First-principles data

Calculations on lutetium scandium hafnium nitride (Lu₃ScHfN₄) (Cm) with r2SCAN yield a density of states N(E) averaged over approximately EF ± 0.4 eV of 0.333 states/eV per atom and a formation energy referenced to the I4/m phases of Sc₄HfN₄ and Lu₄HfN₄ of 10.46 meV per atom.

Calculations on a neutral Ni-on-Cu antisite in Ni3CuAl4 (Pmmm) (32-atom cell) with BEEF-vdW yield a density of states N(E) averaged over approximately EF ± 0.4 eV of 0.352 states/eV per atom.